DFT results

| formula | symmetry | functional | result |
|---|---|---|---|
| CaNbO2N | Pmc21 | r²SCAN | elastic tensor component C44 55.7 GPa; elastic tensor component C55 101 GPa; elastic tensor component C66 95.2 GPa |
| B2 H1 O9 P2 Rb1 | P2₁/c, #14 | r²SCAN | root-mean-square displacement of boron atoms along a at 298 K 0.076 angstrom; root mean square displacement (RMSD) of B along the crystallographic b axis at 298 K 0.090 angstrom; root-mean-square displacement of boron along the c axis at 298 K 0.095 angstrom; root-mean-square displacement of phosphorus atoms along a at 298 K 0.082 angstrom; root mean square displacement (RMSD) of P along the crystallographic b axis at 298 K 0.082 angstrom; root-mean-square displacement of phosphorus along the c axis at 298 K 0.088 angstrom |